compound & case & functional & remark & result \\
\hline
Si(100)-(2×1):Cl with one Cl per dimer atom & etch step (*O)2(*SiCl)SiCl + Cl2(g) → (*O)2SiCl2 + *SiCl2 (Cl2 breaking the Si-Si dimer bond; O inserted in two of its back bonds), 1.18 nm² cell & r2SCAN+rVV10 & its k-points omit Γ, so the gap may be too wide & highest occupied level of the slab (before the step, relative to vacuum) -6.20 eV; lowest unoccupied level of the slab (before the step, relative to vacuum) -4.61 eV \\
adsorbate-free monoclinic WO3(001) surface & ordered monolayer of the carboxylic acid C7HF5O2 (R-COOH → RCOO* + H*, R = pentafluorophenyl, H* on a surface anion), 3.69 molecules per nm², 2 per cell & rev-vdW-DF2 & this kind of calculation missed its lab check; such changes were mostly too negative; protons moved, so the layer isn't quite the equation's product & change in work function on coating (the step in the vacuum level, with no band bending) -1.00 eV \\
Sc-substituted In2O3 (Ia-3, 1.56% of In atoms replaced, dopant density 4.8×10²⁰ cm⁻³) & periodic array of neutral dopants, site beside 6 O, at the undoped r2SCAN lattice, site symmetry 2, no spin-orbit coupling & LAK on r2SCAN geometries & not checked against measurements; another form is close in energy, and other methods may prefer it & number of free carriers per dopant in the host's bands 0.00 \\
zinc-blende boron nitride & interstitial H atom neighboring a B monovacancy, charge 0, spin 1, about C3v symmetry, nucleus: H with 1 N at 1.02 Å, part of the defect, 2.02 Å from the atom with the most spin & DD-PBE0 on HSE06 geometries & - & isotropic ¹H hyperfine coupling a 1.39 MHz; axial ¹H hyperfine coupling b (A∥ = a + 2b) 0.08 MHz; net spin on the atom (in its Voronoi cell) 0.029 electrons \\